formula; symmetry; case; functional; remark; diffusion activation energy at constant vacancy concentration [eV]
RhAl; Pm-3m; Sn migration by the vacancy mechanism, starting from Sn on Rh's site and a vacancy of Rh, whose lowest pair has Sn moved to Al's site; PBEsol on r2SCAN geometries; "the same calculation in r2SCAN missed its lab check; may not be converged with the cell's size; an upper bound"; 3.05
TaB2; P6/mmm, No. 191; germanium diffusing by the vacancy mechanism, on Ta's site, paired with a vacancy of Ta; RPBE on r2SCAN geometries; the same calculation in r2SCAN missed its lab check; 4.41